compound & symmetry & method & remark & result \\
\hline
manganese mononitride & Fm$\bar{3}$m & PBEsol & not the ground state & length of lattice vector a 4.039 angstrom \\
intermetallic YSc$_{4}$ & C2/m & r²SCAN & - & length of lattice vector a 10.54 angstrom; length of lattice vector b 4.779 angstrom; cell parameter along the c axis 7.456 angstrom \\